First-principles data

According to PBEsol, In2N5Sc3 (space group Immm) has a volume of 11.7 Å³ per atom.